First-principles data

a free-standing (101) film of 6 cation layers cut from tetragonal (P42/nmc) HfO2, indexed on a 3.6 × 3.6 × 5.2 Å cell, bare, doped with 1 Ba for Hf and 1 O vacancy per 45 Å² cell, dopants in the middle layers by r²SCAN on r²SCAN+rVV10 geometries (remark: not checked against measurements; includes the doped film's leaving its phase) → solution energy per barium atom from rock-salt BaO, releasing monoclinic HfO2 -0.139 eV per Ba, absolute value of the change in the vacuum potential jump on dopant incorporation 0.48 eV
slab model of the orthorhombic Pca21 Hf0.5Zr0.5O2 (100) surface (free-standing, 6 cation layers), P along c, Hf/Zr alternating planes, 1×2, bare, 1×Ba_Hf and 1×V_O per 51 Å² cell, dopants in the top cation layer at the undoped film's lower-vacuum-level face by LDA on r²SCAN+rVV10 geometries (remark: not checked against measurements) → solution energy per barium atom from rock-salt BaO, releasing monoclinic HfO2 -1.533 eV per Ba, dopant-induced change in the vacuum energy difference across the slab (surface with higher E_vac before doping minus the opposite surface) 1.77 eV